Simulation summary

Crystal, Space group, Case, Theory, Work function [eV]
MgZrSb, P4/nmm, "(100) surface, 10.8 Å film", WC, 3.93